Simulation summary

1. Cd2Zn3Te2Se3 (Cm): GGA-PBEsol mean atomic volume 26.9 A^3/atom
2. SrAu2Ga2Sn, (11-20) surface slab, approximately 9 Å thick, with Cd on the outermost Au sites: r²SCAN electron work function 3.70 eV